DFT results

[DFT-LDA] monoclinic Hf0.5Zr0.5O2 (P21/c) alloyed with Ge at 6.25% of the metal sites, epitaxially strained to the (001) plane of the polar phase at -1% biaxial strain, in its own lowest-energy orientation, single Hf15Zr15Ge2O64 SQS (remark: not checked against measurements): pseudocubic short-axis length = 4.927 Å, middle pseudocubic lattice parameter = 5.162 Å, largest pseudocubic lattice parameter = 5.252 Å
[DFT (r2SCAN)] tetragonal (P42/nmc) HfO2 with Mg on 3.12% of the cation sites and compensating vacancies on 1.56% of the O sites, clamped to the polar phase's (111) plane at 0% biaxial strain, in its own lowest orientation, one quasi-random Hf31MgO63 cell (remark: not checked against measurements; the tetragonal cell is distorted, and is tetragonal only on average): pseudocubic short-axis length = 5.061 Å, middle pseudocubic lattice parameter = 5.102 Å, largest pseudocubic lattice parameter = 5.173 Å